Simulation summary

Task: estimate the RPBE + harmonic transition-state theory on rescaled rev-vdW-DF2 geometries and vibrations result for N ingress at the Al-terminated (110) face of Al3Ti (N areal density 1.4 nm⁻², from the energetically preferred site in the top 2.15 Å to that 2.15–5 Å below the surface) (remark: not checked against measurements).
Answer: rate constant at 200 °C expressed as log₁₀(k/s⁻¹) -2.7, rate constant at 300 °C expressed as log₁₀(k/s⁻¹) 0.0 and rate constant at 400 °C expressed as log₁₀(k/s⁻¹) 1.9

Task: estimate the HSE06 (partly with r2SCAN force constants) + T-matrix and Boltzmann transport result for As on O's site in monoclinic ZrO2 in P21/c (threefold O site, charge +5, As relaxed off the site, like an interstitial beside a vacancy, no free-carrier scattering, 1e20 defects/cm³, axes a < b < c) (remark: the same calculation in r2SCAN missed its lab check on dopants that give free carriers; the defect's scattering is probably a little low; the host's anharmonic force constants fit less well than usual).
Answer: lattice thermal conductivity along the a axis at 300 K 7.39 W/mK, κ_ph (∥ b, T = 300 K) 7.63 W/mK and κ_lat normal to the ab plane at 300 K 6.54 W/mK

Q: What does RPBE//rev-vdW-DF2 give for cyclo[C(CH3)N(CH3)SiHN(CH3)]* → cyclo[C(CH3)N(CH3)SiN(CH3)]* + H* on the Ni/Si-terminated NiSi(010) surface (axes b < a < c) (remark: not checked against measurements)?
A: The surface reaction energy ΔE, each adsorbate in its own cell is 0.13 eV.

Q: What does r²SCAN give for rhodium diffusing interstitially in trigonal Nb2N in P-31m?
A: The Q_Bader(Rh), lowest-energy state is -1.08 e, the Rh magnetic moment in the lowest-energy configuration is 0 μB, the relaxation volume Ω_rel of the lowest-energy state is 15.5 Å^3, the shortest Rh-Nb distance in the lowest-energy state is 2.41 Å and the shortest Rh-N distance in the lowest-energy state is 2.62 Å.